Simulation summary

SnSi₄C₅ in I4̄m2, no. 119, nitrogen substituting for carbon (NC) (site 3 of 3), 1 in 25 by r²SCAN => a-axis length 3.161 Å, c-axis length 22.58 Å, mean dopant–neighbour distance over the 4 closest atoms 1.935 Å, ΔV_atom/V_atom -0.505 %
TlGaSeTe in R3m, Br substituting for Te, 1 in 7 by r²SCAN+D3(BJ) (remark: doubtful) => c-axis length 25.07 Å
wurtzite CdS, manganese substituting for cadmium (MnCd), 25% Mn by B3LYP => calculated widest DOS gap near the Fermi level EF 2.181 eV, calculated ε(lowest unoccupied) − ε(highest occupied) 2.181 eV, total magnetic moment per cell 5 μ_B, largest single-site spin moment (m_max) 4.408 μ_B; vs experiment: undoped CdS (wurtzite, P63mc): band gap = 2.42 eV (at Γ)
trigonal Te in P3₂21, no. 154, neutral vacancy (VTe), 27-atom cell, from the pure elements by r²SCAN+rVV10 (remark: doubtful: it includes the strain energy of another functional's geometry) => formation energy E_f 1.2 eV; vs experiment: Te (P3121): vacancy formation energy = 0.8 eV (single crystal, approximate, from quenched-in acceptor concentration attributed to vacancies, quenching)
Sb₄Se₃Te₃ in Pm, no. 6, atomically thin sheet, 2 layers by HSE => calculated minimum vertical band gap 0.662 eV
Si₃GeCSn in Cm, no. 8 by rev-vdW-DF2 => calculated band-gap energy 0.0 eV
PdZnAl₄ in I422, no. 97, tin substituting for zinc (SnZn), 1 in 4 by PW91 => DOS within ~0.4 eV of EF 0.323 states/eV per atom
CdI2-type GeI₂ in P3̄m1, no. 164, atomically thin sheet, 2 layers by PBE0@PBE => CBM depth below vacuum 3.2 eV
In₂Ga₂AlP₅ in Cm, no. 8 by r²SCAN => a-axis length 13.18 Å, unit-cell edge length b 3.980 Å, c-axis length 9.772 Å, ρ_calc 4.090 g/cc, mean NN distance 2.401 Å, β (conventional cell) 119.2 degrees
Cu in Fm-3m by GGA-PBE => DOS within ~0.4 eV of EF 0.329 states/eV per atom
GeSb in Fm3̄m, no. 225 by LDA => DOS within ~0.2 eV of EF 0.478 states/eV per atom, Fermi velocity averaged over the Fermi surface 14.65 10⁵ m/s
ZrS₂, neutral zirconium-site vacancy (VZr) in a sheet, 36-atom cell, Zr-rich by GGA-PBEsol (remark: doubtful: it includes the strain energy of another functional's geometry) => formation energy E_f 7.2 eV
ScAl₂InN₄ in Cm, no. 8 by revTPSS (remark: doubtful: it includes the strain energy of another functional's geometry) => ΔH_mix relative to Sc₃InN₄ (C2/m) and Al₃InN₄ (C2/m) 56.51 meV per atom
GaLuO3 in Cm by r²SCAN (remark: doubtful: it includes the strain energy of another functional's geometry) => E_form -2.8 eV atom⁻¹
ZnSiO₃ in Cm, no. 8, neutral silicon-site vacancy (VSi) (4-fold site), 30-atom cell by GGA-PBEsol (remark: doubtful) => calculated widest DOS gap near the Fermi level EF 2.480 eV
WVS₄ in P6̄m2, no. 187 by LDA => DOS within ~0.4 eV of EF 0.400 states/eV per atom, spin polarisation in the vicinity of the Fermi level -4.20 %, largest single-site spin moment (m_max) 0.205 μ_B
CoPdNi in P3m1, no. 156, (112̄0) slab, 6.5 Å film by GGA-PBEsol => electron work function 4.6 eV
RuRhAgAl in F-43m, neutral Ru vacancy, 32-atom cell, from the pure elements by GGA-PBEsol (remark: doubtful: it includes the strain energy of another functional's geometry) => formation energy E_f -0.4 eV
BaSr₂Ti₃O₉ in P3̄m1, no. 164, neutral oxygen-site vacancy (VO) (site 1 of 2), 30-atom cell by GGA-PBE => calculated widest DOS gap near the Fermi level EF 2.118 eV, calculated ε(lowest unoccupied) − ε(highest occupied) 0.000 eV
PdSi in Pmmn by r²SCAN+rVV10 => DOS within ~0.2 eV of EF 0.228 states/eV per atom, Fermi velocity averaged over the Fermi surface 7.694 10⁵ m/s
Mg₂ClBr₃ in P2/m, no. 10, atomically thin sheet, 2 layers by PBE+D3 => calculated band-gap energy 4.8 eV
Be₂CdZnTe₂Se₂ in Cm, no. 8 by r²SCAN (remark: doubtful) => directional harmonic mean hole mass ⟨1/mh*⟩⁻¹ 0.378 m0
B20 CrSi, (001) slab, 11.4 Å film by r²SCAN (remark: doubtful) => surface energy 2.3 J/m2
PbFCl-type SrFI by HSE06@PBE => calculated band-gap energy 5.3 eV
SnCd2Se2Te in P-3m1, (11-20) surface, 8.3 Å film by PBE+D3 => CBM depth below vacuum 4.4 eV
BiSbSeTe2 in C2/m, sheet, 2 layers by r²SCAN+D4 => calculated minimum vertical band gap 0.611 eV
In₃GaS₄ in Cm, no. 8, atomically thin sheet, 2 layers by LDA (remark: doubtful) => CBM depth below vacuum 4.7 eV
Pt₂SSe₃ in Pm, no. 6, atomically thin sheet, 2 layers by LDA (remark: doubtful) => ionization energy 5.1 eV
W₂Se₃Te in Pmn2₁, no. 31, atomically thin sheet, 1 layer by LDA (remark: doubtful) => ionization energy 5.0 eV
AgPS3 in C2/m, (110) surface, 11.3 Å film by GGA-PBE => calculated minimum vertical band gap 1.661 eV
HfZrN₂O in Cm, no. 8 by MACE-MPA-0+D3(BJ) (machine-learned potential) => atomic volume 12 Å^3/atom
Nb₂W₂Mo in I4/mmm, no. 139, neutral molybdenum-on-niobium antisite (MoNb), 25-atom cell by LDA => DOS within ~0.4 eV of EF 0.495 states/eV per atom